DFT results

Calculations on Lu3Pt2 in R-3 with r²SCAN yield a magnetic moment of 0.00 μB per atom. Calculations on RhAsTe in P2₁3 with r²SCAN yield a magnetic moment of 0.00 μB per atom.